DFT results

formula	symmetry	case	method	remark	result
ScAlN2	P4/mmm	-	DFT-PBEsol	-	a 3.037 Å; length of lattice vector c 4.315 Å; crystal density 4.171 g cm⁻³; mean nearest-neighbour (NN) spacing 2.147 Å; shortest interatomic distance 2.147 Å
Ni2Cu5	C2/m	-	DFT-PBE	-	D(E) averaged from about 0.2 eV below to about 0.2 eV above EF 0.523 states/eV per atom
rhombohedral zinc indium sulfide	-	Vac_S^0 (next to 3 In and 1 Zn), 28-atom cell	r2SCAN+D3(BJ)	-	average nearest-neighbor outward relaxation at the defect site -0.052 Å; max. displacement of host atoms 1.461 Å
Ta2NbCN2	Amm2	(010) surface, 4.6 Å film	DFT-r2SCAN	-	work function Φ 4.45 eV
MoSi3C4	P3m1	(11-20) surface, 7.8 Å film	DFT-PBE	-	E_surf 2.25 J/m^2
Ni2GeSi	Pmm2	(110) surface, 4.6 Å film	DFT-r2SCAN	doubtful: it includes the strain energy of another functional's geometry	E_surf 0.95 J/m^2
Ti4HgPbC2	P-6m2	(11-20) surface, 7.8 Å film	PET-OMAD-S (machine-learned potential)	-	E_surf 2.06 J/m^2
InAl2P3	-	(010) film, about 12 Å thick ({110} on the underlying cubic axes), with Sb for the outermost P	HSE06@PBE	-	electron affinity χ 3.91 eV